crystal & space group & method & result \\
\hline
tetragonal MgIr$_{4}$ & I4/m & r2SCAN meta-GGA & 5d-projected electron count per Ir site in the occupied bands 8.0; centre of gravity of the occupied Ir 5d states with respect to the Fermi energy -3.47 eV \\
monoclinic VSb$_{3}$(PO$_{4}$)$_{4}$ & Pm & r2SCAN+U & 3d-projected electron count per V site in the occupied bands 3.0; occupied V 3d band center relative to the valence band maximum -2.31 eV; 5s-projected electron count per Sb site in the occupied bands 1.7; occupied Sb 5s band center relative to the valence band maximum -6.51 eV; 5p-projected electron count per Sb site in the occupied bands 1.3; occupied Sb 5p band center relative to the valence band maximum -5.37 eV \\
rhombohedral PuZnPO & R$\bar{3}$m & r2SCAN meta-GGA & 3p-projected electron count per P site in the occupied bands 4.4; occupied P 3p band center relative to the valence band maximum -3.40 eV; 2p-projected electron count per O site in the occupied bands 4.7; occupied O 2p band center relative to the valence band maximum -4.75 eV \\
Tl2Cu2MnTe4 & C2/m & r2SCAN+rVV10 & 6s-projected electron count per Tl site in the occupied bands 1.9; centre of gravity of the occupied Tl 6s states with respect to the Fermi energy -5.16 eV; 6p-projected electron count per Tl site in the occupied bands 1.2; 3d-projected electron count per Cu site in the occupied bands 9.8; centre of gravity of the occupied Cu 3d states with respect to the Fermi energy -2.64 eV; 3d-projected electron count per Mn site in the occupied bands 5.4 \\
HoNiGa4 & Cmcm & r2SCAN meta-GGA & 4p-projected electron count per Ga site in the occupied bands 2.1; centre of gravity of the occupied Ga 4p states with respect to the Fermi energy -3.85 eV \\
monoclinic Cs$_{2}$RbTlO$_{3}$ & C2/m & r2SCAN+rVV10 & 6p-projected electron count per Tl site in the occupied bands 0.9; occupied Tl 6p band center relative to the valence band maximum -2.16 eV; 2p-projected electron count per O site in the occupied bands 5.1; occupied O 2p band center relative to the valence band maximum -0.78 eV \\
C10H9NO4 & P-1 & r2SCAN+rVV10 & 2p-projected electron count per N site in the occupied bands 1.9; occupied N 2p band center relative to the valence band maximum -7.72 eV \\
tetragonal Hf$_{4}$WZn$_{3}$ & P4/mmm & r2SCAN meta-GGA & 5d-projected electron count per Hf site in the occupied bands 3.4; centre of gravity of the occupied Hf 5d states with respect to the Fermi energy -1.87 eV; 5d-projected electron count per W site in the occupied bands 5.1; centre of gravity of the occupied W 5d states with respect to the Fermi energy -1.64 eV; 3d-projected electron count per Zn site in the occupied bands 9.9; centre of gravity of the occupied Zn 3d states with respect to the Fermi energy -7.23 eV \\
tetragonal CuGaRhO$_{4}$ & P4$_{1}$22 & r2SCAN+U & 4d-projected electron count per Rh site in the occupied bands 7.3; occupied Rh 4d band center relative to the valence band maximum -2.49 eV; 2p-projected electron count per O site in the occupied bands 5.0; occupied O 2p band center relative to the valence band maximum -4.47 eV \\
orthorhombic Ba$_{2}$ZnSe$_{3}$ & Pnma & r2SCAN+rVV10 & 5p-projected electron count per Ba site in the occupied bands 6.0; occupied Ba 5p band center relative to the valence band maximum -12.22 eV; 3d-projected electron count per Zn site in the occupied bands 10; occupied Zn 3d band center relative to the valence band maximum -6.31 eV; 4p-projected electron count per Se site in the occupied bands 5.4; occupied Se 4p band center relative to the valence band maximum -1.47 eV \\
monoclinic La$_{2}$Ti$_{2}$O$_{5}$Se$_{2}$ & C2/m & r2SCAN meta-GGA & 5d-projected electron count per La site in the occupied bands 1.5; occupied La 5d band center relative to the valence band maximum -3.31 eV; 4f-projected electron count per La site in the occupied bands 0.2; occupied La 4f band center relative to the valence band maximum -2.13 eV; 3d-projected electron count per Ti site in the occupied bands 2.0; occupied Ti 3d band center relative to the valence band maximum -4.79 eV \\
orthorhombic K$_{5}$As$_{3}$O$_{10}$ & P2$_{1}$2$_{1}$2$_{1}$ & r2SCAN meta-GGA & 2p-projected electron count per O site in the occupied bands 5.0; occupied O 2p band center relative to the valence band maximum -1.88 eV \\
MnMo2Cl10 & P-1 & r2SCAN+U+rVV10 & 3d-projected electron count per Mn site in the occupied bands 5.1; occupied Mn 3d band center relative to the valence band maximum -3.38 eV; 4d-projected electron count per Mo site in the occupied bands 4.5; 3p-projected electron count per Cl site in the occupied bands 5.4; occupied Cl 3p band center relative to the valence band maximum -2.72 eV \\
trigonal Nb$_{3}$SI$_{4}$Br$_{3}$ & P3m1 & r2SCAN+rVV10 & 4p-projected electron count per Br site in the occupied bands 5.2; occupied Br 4p band center relative to the valence band maximum -3.98 eV \\
Sc4RhInGa2 & R-3m & r2SCAN meta-GGA & 3d-projected electron count per Sc site in the occupied bands 1.9; centre of gravity of the occupied Sc 3d states with respect to the Fermi energy -2.13 eV; 4d-projected electron count per Rh site in the occupied bands 8.4; centre of gravity of the occupied Rh 4d states with respect to the Fermi energy -2.80 eV; 5s-projected electron count per In site in the occupied bands 1.2; centre of gravity of the occupied In 5s states with respect to the Fermi energy -6.29 eV \\
orthorhombic ordered CsMg$_{0.5}$Zn$_{0.5}$As & Ibam & r2SCAN+rVV10 & 4p-projected electron count per As site in the occupied bands 4.8; occupied As 4p band center relative to the valence band maximum -1.69 eV \\